- AgCa3Na2Sb3 in Amm2: a calculation of effective masses (r²SCAN on HSE06's structure, without spin-orbit coupling) smallest principal effective mass of holes 0.15 m_e, hole effective mass in the heaviest direction 1.49 m_e, vertical energy spacing from the valence band edge to the next band below 0.21 eV, minimum interband spacing to the next-higher band over near-edge electron states 0.29 eV, minimum splitting between the top two valence bands near the VBM 0.15 eV, mean m* of the heavier charge carrier (r²SCAN) 0.37 m_e